First-principles data

Q: What does binary-encounter-Bethe (BEB) theory on Hartree-Fock orbitals with an ωB97M-V threshold give for gaseous Se(OiPr)2 (name: diisopropoxoselenium) (remark: not checked against measurements)?
A: The electron-impact total ionization cross section (TICS) at 10 eV is 0.386 Å², the electron-impact total ionization cross section (TICS) at 12 eV is 0.864 Å², the electron-impact total ionization cross section (TICS) at 15 eV is 2.39 Å², the electron-impact total ionization cross section (TICS) at 20 eV is 6.94 Å², the electron-impact total ionization cross section (TICS) at 30 eV is 14.1 Å² and the electron-impact total ionization cross section (TICS) at 50 eV is 20.4 Å².

Task: estimate the binary-encounter-Bethe (BEB) theory on G0W0 levels//ωB97X-D3(BJ) result for gaseous RuCp(SiH3)(CO)2 (name: dicarbonyl(cyclopentadienyl)(silyl)ruthenium) (remark: not checked against measurements).
Answer: electron-impact total ionization cross section (TICS) at 10 eV 0.486 Å², electron-impact total ionization cross section (TICS) at 12 eV 1.87 Å², electron-impact total ionization cross section (TICS) at 15 eV 4.74 Å², electron-impact total ionization cross section (TICS) at 20 eV 10.6 Å², electron-impact total ionization cross section (TICS) at 30 eV 19.3 Å² and electron-impact total ionization cross section (TICS) at 50 eV 26.4 Å²

Q: What does binary-encounter-Bethe (BEB) theory on G0W0 levels//ωB97X-D3(BJ) give for gaseous SeCl(OEt) (name: chloro(ethoxo)selenium) (remark: not checked against measurements)?
A: The electron-impact total ionization cross section (TICS) at 10 eV is 0.209 Å², the electron-impact total ionization cross section (TICS) at 12 eV is 0.701 Å², the electron-impact total ionization cross section (TICS) at 15 eV is 2.32 Å², the electron-impact total ionization cross section (TICS) at 20 eV is 5.67 Å², the electron-impact total ionization cross section (TICS) at 30 eV is 10.4 Å² and the electron-impact total ionization cross section (TICS) at 50 eV is 14.3 Å².

Task: estimate the binary-encounter-Bethe (BEB) theory on G0W0 levels//ωB97X-D3(BJ) result for gaseous SbCl4 (name: antimony tetrachloride) (remark: not checked against measurements).
Answer: electron-impact total ionization cross section (TICS) at 10 eV 0.0392 Å², electron-impact total ionization cross section (TICS) at 12 eV 0.225 Å², electron-impact total ionization cross section (TICS) at 15 eV 2.51 Å², electron-impact total ionization cross section (TICS) at 20 eV 7.04 Å², electron-impact total ionization cross section (TICS) at 30 eV 12.9 Å² and electron-impact total ionization cross section (TICS) at 50 eV 17.2 Å²

Q: What does binary-encounter-Bethe (BEB) theory on G0W0 levels//ωB97X-D3(BJ) give for gaseous Rh(OH) (name: hydroxorhodium) (remark: not checked against measurements)?
A: The electron-impact total ionization cross section (TICS) at 10 eV is 0.505 Å², the electron-impact total ionization cross section (TICS) at 12 eV is 1.43 Å², the electron-impact total ionization cross section (TICS) at 15 eV is 2.92 Å², the electron-impact total ionization cross section (TICS) at 20 eV is 4.99 Å², the electron-impact total ionization cross section (TICS) at 30 eV is 7.48 Å² and the electron-impact total ionization cross section (TICS) at 50 eV is 9.43 Å².

Q: What does binary-encounter-Bethe (BEB) theory on Hartree-Fock orbitals with an ωB97M-V threshold give for gaseous TiFCl2 (name: dichlorofluorotitanium) (remark: not checked against measurements)?
A: The electron-impact total ionization cross section (TICS) at 10 eV is 0.0189 Å², the electron-impact total ionization cross section (TICS) at 12 eV is 0.119 Å², the electron-impact total ionization cross section (TICS) at 15 eV is 0.913 Å² and the electron-impact total ionization cross section (TICS) at 20 eV is 3.16 Å².

Task: estimate the binary-encounter-Bethe (BEB) theory on G0W0 levels//ωB97X-D3(BJ) result for gaseous SnCl3(NMe2) (name: trichloro(dimethylamido)tin) (remark: not checked against measurements).
Answer: electron-impact total ionization cross section (TICS) at 10 eV 0.0807 Å², electron-impact total ionization cross section (TICS) at 12 eV 0.361 Å², electron-impact total ionization cross section (TICS) at 15 eV 2.79 Å², electron-impact total ionization cross section (TICS) at 20 eV 7.96 Å², electron-impact total ionization cross section (TICS) at 30 eV 15.1 Å² and electron-impact total ionization cross section (TICS) at 50 eV 20.7 Å²

Task: estimate the binary-encounter-Bethe (BEB) theory on G0W0 levels//ωB97X-D3(BJ) result for gaseous ScCl2(NHtBu) (name: (tert-butylamido)dichloroscandium) (remark: not checked against measurements).
Answer: electron-impact total ionization cross section (TICS) at 10 eV 0.0679 Å², electron-impact total ionization cross section (TICS) at 12 eV 0.559 Å², electron-impact total ionization cross section (TICS) at 15 eV 3.56 Å², electron-impact total ionization cross section (TICS) at 20 eV 9.32 Å², electron-impact total ionization cross section (TICS) at 30 eV 17.2 Å² and electron-impact total ionization cross section (TICS) at 50 eV 23.3 Å²

Task: estimate the binary-encounter-Bethe (BEB) theory on G0W0 levels//ωB97X-D3(BJ) result for gaseous SbH2Et (name: ethyldihydridoantimony) (remark: not checked against measurements).
Answer: electron-impact total ionization cross section (TICS) at 10 eV 0.213 Å², electron-impact total ionization cross section (TICS) at 12 eV 0.857 Å², electron-impact total ionization cross section (TICS) at 15 eV 2.53 Å², electron-impact total ionization cross section (TICS) at 20 eV 5.46 Å², electron-impact total ionization cross section (TICS) at 30 eV 9.28 Å² and electron-impact total ionization cross section (TICS) at 50 eV 11.7 Å²

Task: estimate the binary-encounter-Bethe (BEB) theory on G0W0 levels//ωB97X-D3(BJ) result for gaseous Hf(OMe)4(CO) (name: carbonyltetramethoxohafnium) (remark: not checked against measurements).
Answer: electron-impact total ionization cross section (TICS) at 10 eV 0.0307 Å², electron-impact total ionization cross section (TICS) at 12 eV 1.14 Å², electron-impact total ionization cross section (TICS) at 15 eV 3.27 Å², electron-impact total ionization cross section (TICS) at 20 eV 8.88 Å², electron-impact total ionization cross section (TICS) at 30 eV 17.3 Å² and electron-impact total ionization cross section (TICS) at 50 eV 24.9 Å²

Q: What does binary-encounter-Bethe (BEB) theory on G0W0 levels//ωB97X-D3(BJ) give for gaseous ZnEtPh (name: ethyl(phenyl)zinc) (remark: not checked against measurements)?
A: The electron-impact total ionization cross section (TICS) at 10 eV is 0.487 Å², the electron-impact total ionization cross section (TICS) at 12 eV is 1.63 Å², the electron-impact total ionization cross section (TICS) at 15 eV is 4.28 Å², the electron-impact total ionization cross section (TICS) at 20 eV is 9.24 Å², the electron-impact total ionization cross section (TICS) at 30 eV is 16.4 Å² and the electron-impact total ionization cross section (TICS) at 50 eV is 22.1 Å².

Q: What does binary-encounter-Bethe (BEB) theory on G0W0 levels//ωB97X-D3(BJ) give for gaseous In(OEt) (name: ethoxoindium) (remark: not checked against measurements)?
A: The electron-impact total ionization cross section (TICS) at 10 eV is 0.272 Å², the electron-impact total ionization cross section (TICS) at 12 eV is 0.975 Å², the electron-impact total ionization cross section (TICS) at 15 eV is 2.28 Å², the electron-impact total ionization cross section (TICS) at 20 eV is 4.84 Å², the electron-impact total ionization cross section (TICS) at 30 eV is 8.47 Å² and the electron-impact total ionization cross section (TICS) at 50 eV is 11.7 Å².

Task: estimate the binary-encounter-Bethe (BEB) theory on G0W0 levels//ωB97X-D3(BJ) result for gaseous Pt(CO)2 (name: dicarbonylplatinum) (remark: not checked against measurements).
Answer: electron-impact total ionization cross section (TICS) at 10 eV 0.411 Å², electron-impact total ionization cross section (TICS) at 12 eV 1.47 Å², electron-impact total ionization cross section (TICS) at 15 eV 2.96 Å², electron-impact total ionization cross section (TICS) at 20 eV 5.42 Å², electron-impact total ionization cross section (TICS) at 30 eV 9.24 Å² and electron-impact total ionization cross section (TICS) at 50 eV 12.4 Å²

Q: What does binary-encounter-Bethe (BEB) theory on G0W0 levels//ωB97X-D3(BJ) give for gaseous AsMe2(NEt2) (name: (diethylamino)dimethylarsine) (remark: not checked against measurements)?
A: The electron-impact total ionization cross section (TICS) at 10 eV is 0.592 Å², the electron-impact total ionization cross section (TICS) at 12 eV is 1.52 Å², the electron-impact total ionization cross section (TICS) at 15 eV is 4.09 Å², the electron-impact total ionization cross section (TICS) at 20 eV is 9.89 Å², the electron-impact total ionization cross section (TICS) at 30 eV is 18.1 Å² and the electron-impact total ionization cross section (TICS) at 50 eV is 24.3 Å².

Q: What does binary-encounter-Bethe (BEB) theory on G0W0 levels//ωB97X-D3(BJ) give for gaseous AlMe3(NHMe2) (name: (dimethylamine)trimethylaluminium) (remark: not checked against measurements)?
A: The electron-impact total ionization cross section (TICS) at 10 eV is 0.273 Å², the electron-impact total ionization cross section (TICS) at 12 eV is 1.11 Å², the electron-impact total ionization cross section (TICS) at 15 eV is 3.56 Å², the electron-impact total ionization cross section (TICS) at 20 eV is 8.68 Å², the electron-impact total ionization cross section (TICS) at 30 eV is 15.9 Å² and the electron-impact total ionization cross section (TICS) at 50 eV is 21.4 Å².

Task: estimate the binary-encounter-Bethe (BEB) theory on G0W0 levels//ωB97X-D3(BJ) result for gaseous NiI (name: nickel monoiodide) (remark: not checked against measurements).
Answer: electron-impact total ionization cross section (TICS) at 10 eV 0.376 Å², electron-impact total ionization cross section (TICS) at 12 eV 1.21 Å², electron-impact total ionization cross section (TICS) at 15 eV 2.53 Å², electron-impact total ionization cross section (TICS) at 20 eV 4.23 Å², electron-impact total ionization cross section (TICS) at 30 eV 6.52 Å² and electron-impact total ionization cross section (TICS) at 50 eV 8.35 Å²